* aluminum silicon boron oxynitride glass (Al0.65Si0.22B0.13O1.492N0.079): r2SCAN meta-GGA (remark: a learned potential made the glass) static dielectric constant 6.738